Calculated properties

At the ωB97M-V//ωB97X-D3(BJ) level, gaseous Pd(OAc) (name: (acetato)palladium) shows a Pd-centred 4d character of the orbital holding the additional electron in the structurally rearranged anion of 70 %, an O-centred 2p character of the orbital holding the additional electron in the structurally rearranged anion of 15 %, a Pd-centred 5s character of the orbital holding the additional electron in the structurally rearranged anion of 8 %, an attached-electron orbital fraction outside the space of occupied free-atom shells at the rearranged anion geometry of 7 % and an RMS radius of the excess-electron orbital in the rearranged anion of 1.5 Å.